DFT results

Formula  Space group  Theory  Result
Ba2AlIr3O12  R-3m  r2SCAN meta-GGA  minimum aluminum–oxygen bond distance d_min 1.84 Å; minimum iridium–oxygen bond distance d_min 1.86 Å; minimum barium–oxygen bond distance d_min 2.88 Å
Pu7AsBr12  R-3  r²SCAN+U  minimum plutonium–arsenic bond distance d_min 2.96 Å; minimum plutonium–bromine bond distance d_min 3.00 Å
Ba2MnNbS6  R-3m  r2SCAN meta-GGA  minimum manganese–sulfur bond distance d_min 2.40 Å; minimum niobium–sulfur bond distance d_min 2.43 Å; minimum barium–sulfur bond distance d_min 3.40 Å
Y2SiO4Se  Pbcm  r2SCAN meta-GGA  minimum silicon–oxygen bond distance d_min 1.63 Å; minimum yttrium–oxygen bond distance d_min 2.35 Å; minimum yttrium–selenium bond distance d_min 2.88 Å
Li₂FeSnO₄  No. 15  r²SCAN+U  minimum tin–oxygen bond distance d_min 2.04 Å; minimum iron–oxygen bond distance d_min 2.06 Å; minimum lithium–oxygen bond distance d_min 2.11 Å
Li₃PaSn₂S₆  No. 12  r2SCAN meta-GGA  minimum lithium–sulfur bond distance d_min 2.64 Å; minimum protactinium–sulfur bond distance d_min 2.65 Å; minimum tin–sulfur bond distance d_min 2.87 Å
Ca3Co2Si4O14  Cm  r²SCAN+U  minimum silicon–oxygen bond distance d_min 1.58 Å; minimum cobalt–oxygen bond distance d_min 1.82 Å; minimum calcium–oxygen bond distance d_min 2.34 Å
YRhGe  Cmcm  r2SCAN meta-GGA  minimum rhodium–germanium bond distance d_min 2.57 Å; minimum yttrium–germanium bond distance d_min 2.93 Å
Y₅Mg₄In  No. 123  r2SCAN meta-GGA  minimum yttrium–indium bond distance d_min 3.27 Å; minimum yttrium–magnesium bond distance d_min 3.28 Å
Sc₆Fe₂Pd  No. 71  r2SCAN meta-GGA  minimum Fe–Fe interatomic distance 2.11 Å; minimum scandium–iron bond distance d_min 2.59 Å; minimum scandium–palladium bond distance d_min 2.82 Å
FePd₃Sb₈  No. 148  r2SCAN meta-GGA  minimum iron–antimony bond distance d_min 2.65 Å; minimum palladium–antimony bond distance d_min 2.69 Å
C8H5LiO4  P21/c  r²SCAN+rVV10  minimum hydrogen–oxygen bond distance d_min 1.01 Å; minimum hydrogen–carbon bond distance d_min 1.08 Å; minimum carbon–oxygen bond distance d_min 1.23 Å; minimum C–C interatomic distance 1.39 Å; minimum lithium–oxygen bond distance d_min 1.91 Å
LiMn₃Ti₂O₁₀  No. 1  r²SCAN+U  minimum titanium–oxygen bond distance d_min 1.80 Å; minimum manganese–oxygen bond distance d_min 1.82 Å; minimum lithium–oxygen bond distance d_min 1.98 Å
YMg₄Pd₅  No. 123  r2SCAN meta-GGA  minimum magnesium–palladium bond distance d_min 2.75 Å; minimum yttrium–palladium bond distance d_min 2.99 Å
CdPa4O10  I4/m  r2SCAN meta-GGA  minimum protactinium–oxygen bond distance d_min 2.31 Å; minimum cadmium–oxygen bond distance d_min 2.43 Å
Ni₅Pt₆Ga  No. 71  r2SCAN meta-GGA  minimum nickel–platinum bond distance d_min 2.60 Å; minimum platinum–gallium bond distance d_min 2.64 Å